Computed values

Ir4Rh4Ni(110) slab [I4/mmm], 11.3 Å thin film | PBEsol | DOS within ~0.2 eV of EF: 1.292 states/eV per atom
NiIn6Bi2(10-10) slab [P-62m], 20.6 Å thin film | N12 (remark: doubtful) | DOS within ~0.2 eV of EF: 0.457 states/eV per atom
Ba4Mg5Y(110) slab [P4/mmm], 11.6 Å thin film | HSE06 | DOS within ~0.2 eV of EF: 0.944 states/eV per atom
Zr5Rh4Cu(110) slab [P4/mmm], 4.6 Å thin film | HSE06 | DOS within ~0.2 eV of EF: 0.643 states/eV per atom
TaV5W6(001) slab [Immm], 6.5 Å thin film | r²SCAN | DOS within ~0.2 eV of EF: 1.050 states/eV per atom
MgLaSi2(110) slab [I4_1/amd], 7.6 Å thin film | r²SCAN+SOC (remark: doubtful) | DOS within ~0.2 eV of EF: 0.336 states/eV per atom
Ti3Cu4Ge2 [P-62m], (10-10) surface, 5.3 Å film | r²SCAN | DOS within ~0.2 eV of EF: 0.915 states/eV per atom
LaCoPO(100) slab [P4/nmm], 9.7 Å thin film | PBEsol | DOS within ~0.2 eV of EF: 0.298 states/eV per atom | largest local spin magnetic moment μ_spin: 0.000 μB
Y2NiSi2(010) slab [C2/m], 8.3 Å thin film | vdW-DF3-opt2 | DOS within ~0.2 eV of EF: 0.882 states/eV per atom
Ca3MgIn(001) slab [Cmcm], 10.9 Å thin film | HSE12s | DOS within ~0.2 eV of EF: 0.551 states/eV per atom
Fe3B [Pnma], (010) surface, 13.0 Å film | PBEsol | DOS within ~0.2 eV of EF: 0.875 states/eV per atom | spin polarization near EF: -10.29 % | largest local spin magnetic moment μ_spin: 2.471 μB
TiAu4 [I4/m] | r²SCAN (remark: doubtful: the average over energy may be far from the value at the Fermi level itself, and can even change the other way) | DOS within ~0.2 eV of EF: 0.649 states/eV per atom
Y3ZnAl2(10-10) slab [P-3m1], 4.4 Å thin film | HSE06 | DOS within ~0.2 eV of EF: 0.578 states/eV per atom
LaIrPtSi2(100) slab [P4/nmm], 6.3 Å thin film | mBEEF | DOS within ~0.2 eV of EF: 0.664 states/eV per atom
RhNi2Al3(110) slab [P4/mmm], 12.3 Å thin film | r²SCAN+rVV10 | DOS within ~0.2 eV of EF: 0.450 states/eV per atom
MoNi2(11-20) slab [P6/mmm], 10.1 Å thin film | r²SCAN+rVV10 | DOS within ~0.2 eV of EF: 1.099 states/eV per atom
BaPdAs [P-6m2] | PBEsol+SOC | DOS within ~0.2 eV of EF: 0.669 states/eV per atom | average vF: 4.212 10⁵ m/s
IrCoCuAl [F-43m], (110) surface, 6.2 Å film | HSE06 | DOS within ~0.2 eV of EF: 0.295 states/eV per atom | spin polarization near EF: -7.29 % | largest local spin magnetic moment μ_spin: 1.933 μB
TiV2Ir [Ama2], (110) surface, 9.8 Å film | HSE06 | DOS within ~0.2 eV of EF: 0.648 states/eV per atom
Mn8N [Fm-3m] | BEEF-vdW (remark: doubtful) | DOS within ~0.2 eV of EF: 0.808 states/eV per atom | spin polarization near EF: -31.98 % | largest local spin magnetic moment μ_spin: 2.351 μB
NiAuSn6(10-10) slab [R-3], 9.2 Å thin film | r²SCAN | DOS within ~0.2 eV of EF: 0.396 states/eV per atom
MgLaGa2Al(100) slab [I-4m2], 6.5 Å thin film | HSE06 | DOS within ~0.2 eV of EF: 0.601 states/eV per atom
HfTiSe2Te2 [Cm], freestanding sheet, layer count 2 | PBEsol | DOS within ~0.2 eV of EF: 0.246 states/eV per atom
Ca4Sb2N [I4/mmm], (100) surface, 9.5 Å film | r²SCAN | DOS within ~0.2 eV of EF: 0.948 states/eV per atom
CoPt3(11-20) slab [R-3m], 6.8 Å thin film | PBEsol | DOS within ~0.2 eV of EF: 1.295 states/eV per atom | spin polarization near EF: -13.46 % | largest local spin magnetic moment μ_spin: 2.117 μB
phi-AgIn2 [I4/mcm], (100) surface, 6.8 Å film | BEEF-vdW (remark: doubtful) | DOS within ~0.2 eV of EF: 0.428 states/eV per atom
HfTi2V2N5(110) slab [I4/mmm], 8.5 Å thin film | PBEsol | DOS within ~0.2 eV of EF: 0.580 states/eV per atom
Ge3Te4 [C2/m] | HSE06 | DOS within ~0.2 eV of EF: 0.329 states/eV per atom
W3GeSi5, thin film exposing the (110) face, thickness ≈ 9 Å, Pd substituted for the outermost Ge | PBEsol | DOS within ~0.2 eV of EF: 0.530 states/eV per atom
UPt3(0001) slab [P6_3/mmc], 5.0 Å thin film | PBEsol | DOS within ~0.2 eV of EF: 1.871 states/eV per atom | spin polarization near EF: 82.20 % | largest local spin magnetic moment μ_spin: 1.462 μB
Ni2Al2Se5 [P-3m1], sheet, 2 layers | rVV10 (remark: not the ground state; doubtful) | DOS within ~0.2 eV of EF: 0.462 states/eV per atom
Nb2Sn [I4/mmm], (001) surface, 9.1 Å film | PBEsol | DOS within ~0.2 eV of EF: 0.993 states/eV per atom